Q: What does ωB97M-V/SMD//B3LYP-D4 give for the aqueous reaction H2O + H16OSi10 (SMILES O[SiH]1[SiH]2[SiH2][SiH]3[SiH2][SiH]([SiH2]2)[SiH2][SiH]1[SiH2]3) → H16O2Si10 (SMILES O[Si]1(O)[SiH]2[SiH2][SiH]3[SiH2][SiH]([SiH2]2)[SiH2][SiH]1[SiH2]3) + H2 (pure water as a continuum only, non-dissociated solutes at 1 mol/L) (remark: checked against only a few measurements)?
A: The Gibbs energy of reaction at 25 °C is -74.9 kJ/mol and the electronic energy of reaction is -62.3 kJ/mol.

Q: What does LC-ωPBE-D3(BJ)/SMD//B3LYP-D4 give for the aqueous reaction HF + B(NH2)2(NHB(OH)(NH2)) → B(NH2)3 + BF(OH)(NH2) (undissociated molecules at 1 mol/L in pure water, no explicit solvent) (remark: ωB97M-V favors borates' fluorination far too much, to judge by measurements; the continuum hydrates HF too weakly)?
A: The Gibbs energy of reaction at 25 °C is -59.2 kJ/mol.

Task: estimate the ωB97M-V/SMD//B3LYP-D4 result for the reaction HF + SiH2(SiH3)2 → SiH2F(SiH3) + SiH4 in aqueous solution (pure water as a continuum only, non-dissociated solutes at 1 mol/L) (remark: checked against only a few measurements; the continuum hydrates HF too weakly).
Answer: Gibbs energy of reaction at 25 °C -104.9 kJ/mol and electronic energy of reaction -98.1 kJ/mol

Task: estimate the PBE0-D3(BJ)/SMD//B3LYP-D4 result for the reaction HF + GeH(OH)(GeH3)2 → H2 + GeF(OH)(GeH3)2 in aqueous solution (pure water as a continuum only, non-dissociated solutes at 1 mol/L) (remark: checked against only a few measurements; the continuum hydrates HF too weakly).
Answer: Gibbs energy of reaction at 25 °C -42.6 kJ/mol

Task: estimate the LC-ωPBE-D3(BJ)/SMD//B3LYP-D4 result for the aqueous reaction H2O + SiCl(SiH3)3 → HCl + Si(OH)(SiH3)3 (undissociated molecules at 1 mol/L in pure water, no explicit solvent) (remark: checked against only a few measurements).
Answer: Gibbs energy of reaction at 25 °C 23.1 kJ/mol

Q: What does ωB97M-V/SMD//B3LYP-D4 give for the aqueous reaction CH3C(O)OOH + H16Si10 (SMILES [SiH2]1[SiH]2[SiH2][SiH]3[SiH2][SiH]1[SiH2][SiH]([SiH2]2)[SiH2]3) → CH3COOH + H16OSi10 (SMILES O[SiH]1[SiH]2[SiH2][SiH]3[SiH2][SiH]([SiH2]2)[SiH2][SiH]1[SiH2]3) (undissociated molecules at 1 mol/L in pure water, no explicit solvent) (remark: checked against only a few measurements)?
A: The Gibbs energy of reaction at 25 °C is -404.9 kJ/mol and the electronic energy of reaction is -414.1 kJ/mol.

Task: estimate the ωB97M-V/SMD//B3LYP-D4 result for the aqueous reaction H3PO4 + Si(OH)3(OSiF(OSi(OH)3)2) → SiF(OSi(OH)3)2(OP(O)(OH)2) + Si(OH)4 (pure water as a continuum only, non-dissociated solutes at 1 mol/L) (remark: checked against only a few measurements).
Answer: Gibbs energy of reaction at 25 °C 3.3 kJ/mol and electronic energy of reaction 8.2 kJ/mol

Task: estimate the ωB97M-V/SMD//B3LYP-D4 result for SiF(OSiH3)3 + H3PO4 = SiF(OSiH3)2(OP(O)(OH)2) + SiH3(OH) (aqueous, forward reaction) (pure water as a continuum only, non-dissociated solutes at 1 mol/L) (remark: checked against only a few measurements).
Answer: Gibbs energy of reaction at 25 °C 15.3 kJ/mol and electronic energy of reaction 4.8 kJ/mol

Q: What does ωB97M-V/SMD//B3LYP-D4 give for the reaction between H2O and Y(OH)2(OSi(OH)3)(H2O) in water yielding Si(OH)4 and Y(OH)3(H2O) (pure water as a continuum only, non-dissociated solutes at 1 mol/L) (remark: checked against only a few measurements)?
A: The Gibbs energy of reaction at 25 °C is 25.5 kJ/mol and the electronic energy of reaction is 57.0 kJ/mol.

Task: estimate the ωB97M-V/C-PCM//B3LYP-D4 result for the reaction SiF(OH)2(CH3) + H2O → CH4 + SiF(OH)3 in aqueous solution (pure water as a continuum only, non-dissociated solutes at 1 mol/L) (remark: checked against only a few measurements).
Answer: Gibbs energy of reaction at 25 °C -102.4 kJ/mol

Task: estimate the PBE0-D3(BJ)/SMD//B3LYP-D4 result for the aqueous reaction CH3C(O)OOH + Si(OH)2(SiH3)2 → CH3COOH + Si(OH)2(SiH3)(OSiH3) (undissociated molecules at 1 mol/L in pure water, no explicit solvent) (remark: checked against only a few measurements).
Answer: Gibbs energy of reaction at 25 °C -520.1 kJ/mol

Q: What does ωB97M-V/SMD//B3LYP-D4 give for the reaction HF + SiH2(OH)(SiH3) → SiH2F(SiH3) + H2O in aqueous solution (pure water as a continuum only, non-dissociated solutes at 1 mol/L) (remark: checked against only a few measurements; the continuum hydrates HF too weakly)?
A: The Gibbs energy of reaction at 25 °C is -32.1 kJ/mol and the electronic energy of reaction is -41.1 kJ/mol.

Task: estimate the r²SCAN-D4/SMD//B3LYP-D4 result for the reaction NH3 + SiF(NH2)2(NHSiH3) → SiH3(NH2) + SiF(NH2)3 in aqueous solution (pure water as a continuum only, non-dissociated solutes at 1 mol/L) (remark: checked against only a few measurements).
Answer: Gibbs energy of reaction at 25 °C 8.9 kJ/mol

Q: What does PBE0-D3(BJ)/SMD//B3LYP-D4 give for the reaction HCl + Sn(OH)2(CH3)(OSn(OH)2(CH3)) → SnCl(OH)2(CH3) + Sn(OH)3(CH3) in aqueous solution (pure water as a continuum only, non-dissociated solutes at 1 mol/L) (remark: checked against only a few measurements)?
A: The Gibbs energy of reaction at 25 °C is -80.1 kJ/mol.

Task: estimate the DLPNO-CCSD(T)/CBS//B3LYP-D4 plus ωB97M-V/SMD solvation result for the aqueous reaction H2O + SiH2(OH)(AsH2) → SiH2(OH)2 + AsH3 (undissociated molecules at 1 mol/L in pure water, no explicit solvent) (remark: checked against only a few measurements).
Answer: Gibbs energy of reaction at 25 °C -79.4 kJ/mol

Q: What does r²SCAN-D4/SMD//B3LYP-D4 give for the forward reaction of the aqueous equilibrium HF + [Si(OH)3(SiH2BH3)]⁻ ⇌ SiF(OH)3 + [SiH3(BH3)]⁻ (pure water as a continuum only, non-dissociated solutes at 1 mol/L) (remark: ωB97M-V favors borates' fluorination far too much, to judge by measurements; the continuum hydrates HF too weakly; continuum solvation is poor at so high a charge)?
A: The Gibbs energy of reaction at 25 °C is -157.5 kJ/mol.